Simulation summary

Crystal  Symmetry  Case  Theory  Minimum frequency of the Γ-point optical and cell-doubling zone-boundary phonons (r2SCAN) [cm-1]
BaMgSi  Pnma  -  r2SCAN meta-GGA  42
KSrAs  P63/mmc  element: Sr  r2SCAN meta-GGA  20
MgCuAs  No. 129  -  r2SCAN meta-GGA  48